Simulation summary

| compound | space group | method | overall single-axis fraction of the VBM spin texture (HSE06) [%] | ΔE_valley (VBM, HSE06) [meV] |
|---|---|---|---|---|
| Ag2Ga2TeSe3 | C2 | HSE06 with spin-orbit coupling | 71 | 0.000 |
| Li₂GeTe₃ | Imm2 | HSE06 with spin-orbit coupling | 65 | 0.000 |